| Crystal | Space group | System | Method | Remark | Result |
|---|---|---|---|---|---|
| gas-phase reaction NH3 + cyclo[CH2SiH2CH2SiH2] → CH3SiH2CH2SiH2NH2 | - | second reactant: a molecular model of a carbosilane ring of two Si; surface modeled: a low-k organosilicate | ωB97M-V//ωB97X-D3(BJ) | not checked against measurements | H(products) − H(reactants) at 298 K -130.4 kJ mol⁻¹; molar Gibbs energy change on reaction at 100 °C and a pressure of 1 bar -87.2 kJ mol⁻¹; molar Gibbs energy change on reaction at 200 °C and a pressure of 1 bar -75.4 kJ mol⁻¹; molar Gibbs energy change on reaction at 300 °C and a pressure of 1 bar -63.6 kJ mol⁻¹; molar Gibbs energy change on reaction at 400 °C and a pressure of 1 bar -52.0 kJ mol⁻¹ |
| Nb(110) bearing 3.3 terrace Br per nm² | - | etch step *NbBr3 + *Br → NbBr4(g) (the Nb is an adatom, and takes Br from the terrace), periodic surface cell, 1.23 nm² in area | r2SCAN+rVV10 | other bonds change too | zero-point-energy contribution to the activation barrier -0.02 eV |
| monoclinic Pd$_{5}$B$_{2}$ | No. 15 | r2SCAN-relaxed structure, b < c < a | LAK | - | mean Fermi velocity v$_{F}$ 5.66 ×10⁵ m/s |
| tetragonal (P42/nmc) ZrO$_{2}$ with Ge on 6.25% of the cation sites, the dopants occupying adjacent cation planes in turn, normal to the b axis of the polar phase | - | Zr$_{30}$Ge$_{2}$O$_{64}$ supercell, cell shape and volume relaxed to zero stress | r2SCAN+rVV10 | not checked against measurements | polycrystalline bulk modulus in the Hill approximation 198 GPa; Hill shear modulus, G$_{H}$ 77 GPa |
| wurtzite AlN with Ga on 12.5% of the cation sites and Y on 12.5% of the cation sites | - | stress-free, one quasi-random Al36Ga6Y6N48 cell | HSE06 | - | ε$_{⊥}$^S (static, E ⊥ c) 8.94; ε$_{33}$^S (static) 10.80 |
| junction of two B20-phase CoSi(001) electrodes separated by a layer of O with an areal density of 2.6 atoms nm⁻² | - | bottom-to-top order, close-packed directions parallel | PBEsol + Landauer transport | the same calculation in r2SCAN missed its lab check on sharp joins of pure metals; an idealized interface; may not be converged; sensitive to the cell, as the crystal has few channels; its magnetic state is unsure | specific resistance for spin-up electrons 38.4 fΩ m²; specific resistance for spin-down electrons 42.7 fΩ m² |
| clean (100) surface of tungsten | - | one impact of a neutral 8 eV He atom, target at 0 K, bombarded at normal incidence, line of incidence 0.93 Å from W in the surface plane and 1.44 Å from W 1.5 Å beneath it, depth zero at the highest host atom, negative on the vacuum side | r2SCAN molecular dynamics | one trajectory, not a mean | projectile depth after 19.6 fs -0.64 angstrom; projectile depth after 23.6 fs -0.63 angstrom; projectile depth after 32 fs -1.17 angstrom; projectile depth after 39.1 fs -1.97 angstrom; projectile depth after 42.5 fs -2.39 angstrom; projectile depth after 49.4 fs -3.24 angstrom |
| alpha-SnO | P4/nmm | Pd on Sn's site | r2SCAN+rVV10 with HSE06 band edges | a further charge may be stable; this method missed its lab check | maximum stable charge state -1 e; lowest stable net charge -2 e |
| 4H-SiC | No. 186 | C–O defect pair ($\mathrm{C_{i}}$–$\mathrm{O_{i}}$), 4H polytype, charge -1, spin 1/2, about Cs symmetry, nucleus: C with 1 C at 1.41 Å, 1 O at 1.42 Å and 2 Si at 1.83 to 1.84 Å, part of the defect, 1.41 Å from the atom with the most spin | r2SCAN on HSE06 geometries | - | Voronoi atomic spin population ρ 0.070 electrons |
| rutile-phase TiO$_{2}$ doped substitutionally with 1 Al in place of Ti and interstitially with 1 Li per 16 formula units | - | stress-free Cm structure, most stable atomic arrangement found, ideal rutile cell setting (a ≤ b) | PBEsol on r2SCAN+rVV10 geometries | not checked against measurements; the rutile cell can't hold a distortion that may lower it | mean Born effective charge Z*$_{aa}$ of O -2.82 e; avg. O Born effective charge (BEC, bb component) -2.85 e; Born effective charge along c averaged over all O ions -3.52 e; mean Born effective charge Z*$_{aa}$ of Li 1.20 e; avg. Li Born effective charge (BEC, bb component) 1.01 e; Born effective charge along c averaged over all Li ions 1.13 e |
| bare amorphous HfO2 | - | ligand transfer O* + Hhfac → O-H* + hfac*, which hands hfac to a top Hf atom (originally bonded to 5 O), 1.19 nm² cell | r2SCAN+rVV10 | one patch of a glass that a learned potential made | new oxygen–hafnium bond length in the product 2.27 angstrom; new hydrogen–oxygen bond length in the product 0.96 angstrom |
| splitting of a free GeHF$_{2}$ molecule into neutral GeHF and F fragments | - | - | r2SCAN-D4//ωB97X-D3(BJ) | not checked against measurements | dissociation energy at 0 K 4.05 eV |